CrYF₆ (R3̄, No. 148), -4.5% biaxial strain parallel to (0001) / HSE06 / calculated band gap E_g 5.80 eV
Sr₂Ba₄Se₃Te₃ (P1̄, No. 2) / r2SCAN / mean electronic dielectric constant ε_∞ 5.088 / direction-averaged n(0) 2.256
ZnCu₂SiS₂Se₂ (Fmm2, No. 42), 2 GPa / DD-PBE0 / calculated band gap E_g 1.89 eV
AgSr₂LiAs₂ (P6̄m2, No. 187) / r2SCAN+D4 / formation enthalpy -1.05 eV/atom
InSbS₄ (C2/m, No. 12) / rVV10 / calculated minimum direct energy gap 0.692 eV
Cd₆SSeTe₄ (P3m1, No. 156) / r2SCAN+D3(BJ)-ATM / cell volume per atom 32.0 Å^3/atom
AsPTe₃ (P2/m, No. 10) / PBEsol+D3 / cell volume per atom 26.1 Å^3/atom
MoNi4 (R-3m) / BEEF-vdW / spin polarization near E_F -56.50 % / maximum spin magnetic moment on a single atom 0.608 μB